DFT results

Crystal & System & Method & Distance from the F atom to its nearest neighbour, Se (charge +1) [Å] & Distance from the F atom to its nearest neighbour, Zn (charge -1) [Å] \\
\hline
Se1 Zn1 & interstitial F (F_i) & DD-RSH-CAM & 1.94 & 2.19 \\